- Tl₄ZrSe₄ in C2/m, sheet, thickness of 2 layers: r2SCAN+rVV10 cleavage energy 0.5 J/m²
- In2SSe2 in C2/m, sheet, 2 layers: r2SCAN+rVV10 cleavage energy 0.3 J/m²
- CaOCl in C2/m, sheet, 1 layer: HSE06+D3 cleavage energy 0.2 J/m²
- 1T-titanium disulfide in P-3m1, sheet, thickness of 2 layers: rev-vdW-DF2 cleavage energy 0.4 J/m²